DFT results

compound & space group & system & theory & highest directional κ$_{L}$ at 300 K (r2SCAN) [W/(m K)] & directionally averaged lattice thermal conductivity κ$_{l}$ at 300 K for a monoisotopic composition (Peierls–Boltzmann equation, r2SCAN) [W/(m K)] & four-phonon contribution to the total scattering rate of heat-carrying phonons at 300 K (BTE, r2SCAN) [%] & Λ$_{50}$ at 300 K (phonon BTE, r2SCAN) [nm] & κ$_{L}$ along a at 300 K (BTE, r2SCAN) [W/(m K)] & r2SCAN lattice thermal conductivity κ$_{L}$ in the b direction at 300 K from the phonon Boltzmann equation [W/(m K)] \\
\hline
AgScSi2O6 & C2/c & temperature: 300 & r²SCAN & 4.66 & 3.30 & 15.2 & 4.2 & 2.71 & 2.53 \\
Ba$_{3}$Au$_{2}$Al$_{2}$O$_{5}$ & I2$_{1}$3 & temperature: 300 & r²SCAN & 1.06 & 1.11 & 6.0 & 5.7 & 1.06 & 1.06 \\
Ba$_{2}$SrAu$_{2}$Al$_{2}$O$_{5}$ & I2$_{1}$2$_{1}$2$_{1}$ & temperature: 300 & r²SCAN & 0.86 & 0.82 & 14.0 & 2.3 & 0.84 & 0.86 \\
TlLa2Mo2O8(AsO4) & C2/c & temperature: 300 & r²SCAN & 1.30 & 1.09 & 13.2 & 3.9 & 1.19 & 0.92 \\
Tl2Ba2Mg11Sb2F34 & P-1 & temperature: 300 & r²SCAN & 1.43 & 1.32 & 13.6 & 14.7 & 1.34 & 1.35 \\
HfSn(BO$_{3}$)$_{2}$ & P$\bar{1}$ & temperature: 300 & r²SCAN & 2.75 & 2.08 & 15.2 & 14.1 & 2.23 & 2.52 \\
BaMg$_{2}$WN$_{4}$ & P3$_{1}$21 & temperature: 300 & r²SCAN & 8.16 & 8.01 & 2.5 & 104.0 & 7.84 & 7.84 \\
PbHfSiO5 & P-1 & temperature: 300 & r²SCAN & 2.51 & 2.04 & 13.9 & 3.6 & 1.92 & 1.86 \\